First-principles data

DFT-r2SCAN predicts that HgTl₂Se₂ (space group Pbam, orthorhombic) has a B0 of 16 GPa. DFT-PBEsol predicts that PdLaGe₂Si (space group I4mm, tetragonal) has a B0 of 106 GPa. PET-OMat-S (machine-learned potential) gives BaHCl (space group P4/nmm) a B0 of 32 GPa. MACE-MPA-0 (machine-learned potential) gives CrGeO₄ (space group I4₁md, tetragonal) a B0 of 187 GPa. DFT-PBEsol gives InTi₃N (space group C2/m, monoclinic) a B0 of 143 GPa. PET-OMat-S (machine-learned potential) gives Mg₂Sr₂BaAs₄ (space group C2/m, monoclinic) a B0 of 42 GPa. DFT-PBEsol predicts that Fe4PtPd2Ni3 (space group P4mm) has a B0 of 214 GPa. PET-OMat-S (machine-learned potential) predicts that MgCaSrP₂ (space group Cmc2₁, orthorhombic) has a B0 of 44 GPa. MACE-MPA-0 (machine-learned potential) predicts that Cu₂Pd₅NiMn₄ (space group I4/mmm, tetragonal) has a B0 of 146 GPa. DFT-HSE06 predicts that Ni₄PtZr (space group F-43m, cubic) has a B0 of 216 GPa. PET-OMat-S (machine-learned potential) predicts that Pd₂Co (space group Immm, orthorhombic) has a B0 of 158 GPa. PET-OMAD-S (machine-learned potential) gives Hg₂Cd₄S₃Te₃ (space group Cm, monoclinic) a B0 of 47 GPa. DFT-PBEsol gives CaP₂ (space group P2₁/m, monoclinic) (remark: doubtful: the cells may differ in a second way, such as a distortion that only some of them made, so their differences needn't come from the stated change) a B0 of 56 GPa. DFT-PBEsol predicts that KClF₆ (space group R-3, rhombohedral) has a B0 of 15 GPa. PET-OMAD-S (machine-learned potential) gives Ti₄CN₂ (space group P1, triclinic) a B0 of 213 GPa. DFT-PBEsol predicts that In₄AuAgYb₂ (space group Amm2, orthorhombic) has a B0 of 67 GPa. MACE-MPA-0 (machine-learned potential) predicts that ZnNiRhHf (space group I-4m2, tetragonal) has a B0 of 169 GPa. PET-OMat-S (machine-learned potential) predicts that MgLaSn (space group Fmmm) has a B0 of 50 GPa. PET-OMAD-S (machine-learned potential) gives SnScSr (space group P4/nmm, tetragonal) a B0 of 41 GPa. PET-MAD-S 1.6 (machine-learned potential) gives RuMo₂V₃ (space group Cmmm, orthorhombic) a B0 of 177 GPa. DFT-PBEsol predicts that InAg₂Au₆ (space group C2/m, monoclinic) has a B0 of 146 GPa. PET-MAD-S 1.6 (machine-learned potential) predicts that MoWTaSi₆ (space group I4mm, tetragonal) has a B0 of 184 GPa. DFT-HSE06 gives Ti4MoC5 (space group R-3m) a B0 of 298 GPa. DFT-PBEsol gives CdAg₂SiS₃Te (space group Cm, monoclinic) a B0 of 55 GPa. DFT-r2SCAN predicts that Li2SiGe3As6 (space group P1) has a B0 of 51 GPa. DFT-HSE06 gives CoNiSnSb (space group Pmma) a B0 of 136 GPa. PET-OMAD-S (machine-learned potential) predicts that Zn₄PdHf (space group P4/mmm, tetragonal) has a B0 of 117 GPa. DFT-PBEsol gives Sn₂In₃Ni₅ (space group Cmcm, orthorhombic) a B0 of 132 GPa. PET-MAD-S 1.6 (machine-learned potential) predicts that La₂BaSe₃ (space group P-3m1, trigonal) has a B0 of 62 GPa. PET-OMAD-S (machine-learned potential) gives ordered Ba₁.₅Sr₁.₅Mg (space group Immm, orthorhombic) a B0 of 12 GPa. DFT-HSE06 gives AlSrSi₂ (space group P-3m1, trigonal) a B0 of 60 GPa. PET-MAD-S 1.6 (machine-learned potential) predicts that ordered Ta₀.₅Nb₂.₅W (space group I4/mmm, tetragonal) has a B0 of 137 GPa.